Computed values

We ran PBEsol on Zn substituting for Ag in hcp Ag (P63/mmc) (1 in 36) and found that its ΔE_sub is -0.3 eV. We ran PBE on Ag substituting for Mg in Mg2Si (Fm-3m) (1 in 32) (remark: doubtful: it includes the strain energy of another functional's geometry) and found that its ΔE_sub is 0.5 eV. We ran PBEsol on an yttrium-for-hafnium substitution (Y_Hf) (site 2 of 3) in Al2 C4 Hf3 W3 (#156) (1 of 12 replaced) (remark: doubtful: the cells may differ in a second way, such as a distortion that only some of them made, so their differences needn't come from the stated change) and found that its ΔE_sub is 0.9 eV. When a palladium-for-copper substitution (Pd_Cu) in Ag1 Al6 Cu1 (#47) (1 of 4 replaced) is calculated with PBE, the ΔE_sub is -1.3 eV. When a chlorine-for-sulfur substitution (Cl_S) (site 2 of 3) in S3 Se1 Ti1 Zr1 (#156) (1 of 12 replaced) is calculated with rev-vdW-DF2, the ΔE_sub is -0.4 eV. We ran PET-OMAD-S (machine-learned potential) on a lead-for-indium substitution (Pb_In) in half-Heusler LiInSn (1 of 8 replaced) and found that its ΔE_sub is 0.6 eV. We ran r²SCAN+rVV10 on a tin-for-arsenic substitution (Sn_As) in As1 Li4 P3 Zn4 (#215) (1 of 4 replaced) (remark: doubtful) and found that its ΔE_sub is 2.4 eV. When a beryllium-for-aluminum substitution (Be_Al) in Al1 As1 Ga1 N1 (#156) (-1% biaxial strain in the (0001) plane (indexed on the ordered cell), 1 in 9) is calculated with SevenNet-0 (machine-learned potential), the ΔE_sub is -0.4 eV. When an indium-for-germanium substitution (In_Ge) in ordered Ge0.5Si0.5O2 (#65) (1 of 4 replaced) is calculated with r2SCAN, the ΔE_sub is 3.4 eV. When a bromine-for-tellurium substitution (Br_Te) in maslovite (PtBiTe) (1 of 8 replaced) is calculated with r2SCAN, the ΔE_sub is 0.3 eV. We ran r²SCAN+D4+SOC on a tellurium-for-antimony substitution (Te_Sb) (site 1 of 2) in In3 P1 Sb2 (#156) (1 of 8 replaced) and found that its ΔE_sub is 0.1 eV. We ran PBEsol on a gold-for-cobalt substitution (Au_Co) in epsilon-cobalt monosilicide (1 of 16 replaced) (remark: doubtful: it includes the strain energy of another functional's geometry) and found that its ΔE_sub is 2.9 eV. When an arsenic-for-oxygen substitution (As_O) in KTO (#221) (1 of 24 replaced) is calculated with PBEsol, the ΔE_sub is 8.7 eV. When an iodine-for-tellurium substitution (I_Te) in ordered Hg0.75Zn0.25Te (#215) (1 of 16 replaced) is calculated with PBEsol (remark: doubtful), the ΔE_sub is 0.2 eV. When F substituting for O (next to 1 Ti) in Ba2ZrTiO6 (P4mm) (1 in 24) is calculated with SevenNet-l3i5 (machine-learned potential), the ΔE_sub is -0.9 eV. We ran r2SCAN on an oxygen-for-nitrogen substitution (O_N) (site 2 of 4) in Hf1 N6 Zr5 (#10) (1 of 12 replaced) and found that its ΔE_sub is -1.3 eV.